Calculations on a nanosheet of TiSeTe (in the HfSeTe lattice) with r2SCAN+D3(BJ)-ATM yield a conduction band minimum below the vacuum level of 5.01 eV.
Calculations on a nanosheet of ordered AlTe₀.₅Se₀.₅ (both in-plane lattice constants changed by +2%) with LDA yield a conduction band minimum below the vacuum level of 3.92 eV.
With PBE, we obtain for a nanosheet of zinc aluminum selenide a conduction band minimum below the vacuum level of 3.69 eV.
With optB88-vdW, we obtain for a nanosheet of diantimony triselenide a conduction band minimum below the vacuum level of 5.27 eV.
Calculations on a sheet of CaSn3O4 (+2% biaxial strain in its plane) with PBE (remark: doubtful) yield a conduction band minimum below the vacuum level of 3.06 eV.
Calculations on a nanosheet of Zr₂S₂SeTe with RPBE yield a conduction band minimum below the vacuum level of 5.27 eV.
With revPBE, we obtain for a sheet of BiSb3Se6 a conduction band minimum below the vacuum level of 4.68 eV.
With LDA, we obtain for a nanosheet of BiSbSe₃ (remark: doubtful) a conduction band minimum below the vacuum level of 5.04 eV.